DFT results

When the band of the symmetric C-H stretch of CH3 bonded to Si (3 modes per cell) at the reacting site after the step N-H* + SiMe3(NMe2) → N-SiMe3* + HNMe2 on Si(100)-(2×1):H,NH₂ (one of each per dimer, NH₂ at the same end of every dimer in a row) (simulation cell of 1.2 nm²) is calculated with PBEsol (remark: not checked against measurements; the product may have lower forms), the infrared intensity (per cell, field normal to the surface) is 2.0 km/mol. We ran PBEsol on the band of the O-H stretch of hydrogen-bonded OH bonded to Si (the lower in wavenumber of 2 such; one mode per cell) at the reacting site before the step O-SiHCl2* + H2O → O-SiHCl(OH)* + HCl (earlier: SiHCl3 binds at O-H and loses Cl as HCl) on amorphous SiO₂ with a surface OH density of 4.1 nm⁻² (simulation cell of 1.5 nm²) (remark: not checked against measurements; one small patch, and a learned potential made the glass; rough, from few k-points) and found that its infrared intensity (per cell, summed over both in-plane directions) is 2500 km/mol. We ran PBEsol on the band of the symmetric N-H stretch of weakly hydrogen-bonded NH2 bonded to Si (3 modes per cell) at the reacting site before the step N-H* + Si(nPr)Cl3 → N-Si(nPr)Cl2* + HCl on β-phase Si₃N₄ (0001) surface with areal densities of 6.0 NH₂/nm² and 6.0 NH/nm² (simulation cell of 1.5 nm²) (remark: not checked against measurements; rough, from few k-points) and found that its infrared intensity (per cell, summed over both in-plane directions) is 730 km/mol. When the band of the O-H stretch of OH bonded to two Al (the higher in wavenumber of 2 such; 2 modes per cell) at the reacting site before the step O-H* + O-HfCl3* → (O)2HfCl2* + HCl (earlier: HfCl4 binds at O-H and loses Cl as HCl) on hydroxyl-terminated α-Al₂O₃(0001) (15.3 μ-OH/nm²) (simulation cell of 1.4 nm²) is calculated with PBEsol (remark: not checked against measurements), the infrared intensity (per cell, field normal to the surface) is 27 km/mol.